First-principles data

the [Fe(NO₂)(H₂O)₅]²⁺ complex in water (pentagonal bipyramidal, sextet, ligand bound by 2 O; ligand, in any protonation state: nitrite) was studied in ωB97M-V/SMD//B3LYP-D4 with no outer waters, where its lowest Wiberg bond order from Fe to the ligand's O equals 0.26, its highest Wiberg bond order from Fe to the ligand's O equals 0.27, its lowest Fe–O(H2O) WBI equals 0.18 and its largest Fe–O(water) Wiberg bond index equals 0.26.